Calculated properties

Q: What does DFT (r2SCAN) give for La3Pt3Ga [C2/m]?
A: The closest Pt–Ga contact distance is 2.50 Å and the closest La–Pt contact distance is 3.00 Å.

Task: estimate the DFT (r2SCAN) result for Co4 Pt9 Ti11 [P2/m, No. 10].
Answer: closest Ti–Co contact distance 2.39 Å, closest Ti–Pt contact distance 2.65 Å and closest Co–Pt contact distance 2.69 Å

Q: What does DFT (r2SCAN) give for F6 Rb1 Sr1 Zn1 [Imma, No. 74]?
A: The closest Zn–F contact distance is 1.87 Å, the closest Sr–F contact distance is 2.35 Å and the closest Rb–F contact distance is 2.71 Å.

Q: What does DFT (r2SCAN) give for Sc2ZnGa [P4/mmm]?
A: The closest Sc–Zn contact distance is 2.88 Å and the closest Sc–Ga contact distance is 2.90 Å.